Task: estimate the MACE-MPA-0 (machine-learned potential) result for the CoNiInSb(100) surface (P2$_{1}$) (film thickness 9.7 Å).
Answer: surface energy 0.6 J/m2

Q: What does mBEEF give for the InSbTe$_{4}$(010) surface (C2/m) (film thickness 8.6 Å) (remark: doubtful: it includes the strain energy of another functional's geometry)?
A: The surface energy is 0.2 J/m2.

Task: estimate the HSE06 hybrid DFT result for the Fe$_{2}$PdNi(100) surface (I4/mmm) (film thickness 3.6 Å) (remark: doubtful: it includes the strain energy of another functional's geometry).
Answer: surface energy 1.8 J/m2

Q: What does BLYP give for the Ca$_{2}$SiS$_{4}$(010) surface (Fddd) (film thickness 11.9 Å) (remark: doubtful: it includes the strain energy of another functional's geometry)?
A: The surface energy is 0.5 J/m2.

Q: What does HSE06 hybrid DFT give for the L12 Pt$_{3}$In(111) surface (Pm$\bar{3}$m) (film thickness 9.2 Å) (remark: doubtful: it includes the strain energy of another functional's geometry)?
A: The surface energy is 1.5 J/m2.

Q: What does DFT-LDA give for the (10-10) surface of WNi2 (P6/mmm) (3.5 Å film) (remark: doubtful: it includes the strain energy of another functional's geometry)?
A: The surface energy is 3.4 J/m2.

Q: What does HSE06 hybrid DFT give for the (11-20) surface of SrNiCu2 (R-3m) (6.2 Å film) (remark: doubtful: it includes the strain energy of another functional's geometry)?
A: The surface energy is 1.0 J/m2.

Task: estimate the GGA-PBEsol result for the Ba$_{2}$Ag$_{2}$Sn(010) surface (C2/c) (film thickness 9.4 Å).
Answer: surface energy 0.7 J/m2

Q: What does HSE06 hybrid DFT give for the TiTaNbIr(110) surface (F$\bar{4}$3m) (film thickness 8.9 Å) (remark: doubtful: it includes the strain energy of another functional's geometry)?
A: The surface energy is 2.6 J/m2.

Q: What does TM give for the TiPd$_{2}$Sn(100) surface (I4/mmm) (film thickness 4.3 Å) (remark: doubtful: it includes the strain energy of another functional's geometry)?
A: The surface energy is 1.7 J/m2.

Task: estimate the PET-MAD-S 1.6+D3(BJ) (machine-learned potential) result for K2RbH2F(110) surface (#139) (11.2 Å thin film).
Answer: surface energy 0.2 J/m2

Q: What does TM give for the (101) surface of Pt3Ga (I4/mcm) (9.0 Å film) (remark: doubtful: it includes the strain energy of another functional's geometry)?
A: The surface energy is 2.0 J/m2.

Q: What does r2SCAN meta-GGA give for the (010) surface of RuRhPtAl3 (Amm2) (8.3 Å film)?
A: The surface energy is 2.1 J/m2.

Task: estimate the PET-OMAD-S (machine-learned potential) result for the (110) surface of Sc2SbTe (P4/mmm) (14.5 Å film).
Answer: surface energy 0.5 J/m2

Q: What does SevenNet-0 (machine-learned potential) give for the PtSnS(100) surface (Pca2$_{1}$) (film thickness 12.2 Å)?
A: The surface energy is 0.4 J/m2.

Q: What does SCAN give for the (010) surface of Pb5CdS6 (C2/m) (12.3 Å film) (remark: doubtful: it includes the strain energy of another functional's geometry)?
A: The surface energy is 0.4 J/m2.

Q: What does GGA-PBEsol give for the ScSeS(100) surface (P$\bar{1}$) (film thickness 11.2 Å)?
A: The surface energy is 0.6 J/m2.

Task: estimate the HSE06 hybrid DFT result for the CaNi$_{4}$Sn$_{6}$(001) surface (I$\bar{4}$2m) (film thickness 9.4 Å) (remark: doubtful: it includes the strain energy of another functional's geometry).
Answer: surface energy 0.6 J/m2

Task: estimate the PET-MAD-S 1.6 (machine-learned potential) result for the La$_{6}$ZnGa$_{5}$(100) surface (Immm) (film thickness 7.9 Å).
Answer: surface energy 0.9 J/m2

Task: estimate the PET-OMat-S (machine-learned potential) result for the Ca$_{2}$Ir$_{2}$InSn$_{3}$(010) surface (Cm) (film thickness 8.7 Å).
Answer: surface energy 1.0 J/m2

Task: estimate the r2SCAN meta-GGA result for the (100) surface of BeZn4Se3Te2 (Imm2) (4.0 Å film).
Answer: surface energy 0.3 J/m2

Q: What does r2SCAN meta-GGA give for the Ca$_{5}$Mg$_{4}$Y(110) surface (P4/mmm) (film thickness 10.9 Å)?
A: The surface energy is 0.6 J/m2.

Q: What does SevenNet-0 (machine-learned potential) give for the ilmenite-type CaSnO$_{3}$(10$\bar{1}$1) surface (film thickness 18.2 Å)?
A: The surface energy is 1.2 J/m2.

Q: What does PBEsol+D3(BJ) give for the Al$_{4}$PAs$_{2}$Sb(100) surface (I$\bar{4}$2m) (film thickness 5.7 Å) (remark: doubtful: it includes the strain energy of another functional's geometry)?
A: The surface energy is 0.7 J/m2.

Task: estimate the r²SCAN+D3(BJ) result for the Ag$_{2}$GeS$_{2}$Te(010) surface (Imm2) (film thickness 17.8 Å).
Answer: surface energy 0.4 J/m2

Q: What does r2SCAN meta-GGA give for the NbRu$_{3}$Ge$_{2}$(110) surface (P4/mmm) (film thickness 10.6 Å)?
A: The surface energy is 1.6 J/m2.

Task: estimate the HSE06 hybrid DFT result for the Sr$_{6}$Sb$_{3}$O$_{2}$(101) surface (I4/mmm) (film thickness 14.6 Å) (remark: doubtful: it includes the strain energy of another functional's geometry).
Answer: surface energy 0.5 J/m2

Task: estimate the PET-OMAD-S (machine-learned potential) result for the TaAu$_{5}$(010) surface (Amm2) (film thickness 5.6 Å) (remark: doubtful: the cells may differ in a second way, such as a distortion that only some of them made, so their differences needn't come from the stated change).
Answer: surface energy 1.2 J/m2

Task: estimate the r2SCAN meta-GGA result for the (10-10) surface of Ba2Pd6CuP (R-3m) (7.8 Å film).
Answer: surface energy 0.9 J/m2

Q: What does AM05 give for the (110) surface of Cs2OsCl6 (Fm-3m) (10.8 Å film) (remark: doubtful: it includes the strain energy of another functional's geometry)?
A: The surface energy is 0.1 J/m2.

Q: What does r2SCAN meta-GGA give for the HfZrCu$_{6}$(11$\bar{2}$0) surface (R$\bar{3}$) (film thickness 7.4 Å)?
A: The surface energy is 1.8 J/m2.

Task: estimate the r2SCAN meta-GGA result for the CaMg$_{4}$Au$_{2}$(001) surface (P4$_{2}$/mnm) (film thickness 6.7 Å).
Answer: surface energy 0.9 J/m2